DFT results

Formula & Symmetry & System & Theory & Remark & ΔE$_{sub}$ [eV] \\
\hline
HfZr2Pd & P4/mmm & Cu substituting for Pd, 1 in 8 & r2SCAN meta-GGA & - & 1.09 \\
gamma-AlTi & P4/mmm, tetragonal & Na at the Ti position (Na$_\text{Ti}$), site fraction 1/16 & DFT (PBEsol) & - & 2.29 \\
MoAlB4 & Immm & S substituting for B, 1 in 16 & r2SCAN meta-GGA & - & 3.75 \\
V$_{2}$U & Fd$\bar{3}$m, cubic & La at the U position (La$_\text{U}$), site fraction 1/8 & r2SCAN meta-GGA & - & 1.53 \\
CuCa$_{2}$O$_{3}$ & Immm, orthorhombic & La at the Ca position (La$_\text{Ca}$), site fraction 1/10 & r2SCAN+SOC & doubtful: it includes the strain energy of another functional's geometry & -1.08 \\
L12 Rh$_{3}$Ta & - & Pd at the Ta position (Pd$_\text{Ta}$), site fraction 1/8 & r2SCAN meta-GGA & - & 3.40 \\
Ba1 Ga1 O8 P2 & P$\bar{3}$ & Sb dopant on a P site, 1 out of 6 & HSE06 hybrid DFT & - & 5.62 \\
AgPd$_{4}$ & C2/m, monoclinic & Cu at the Pd position (Cu$_\text{Pd}$) (next to 4 Ag and 8 Pd), site fraction 1/28 & r2SCAN+D3(BJ) & doubtful: it includes the strain energy of another functional's geometry & -0.12 \\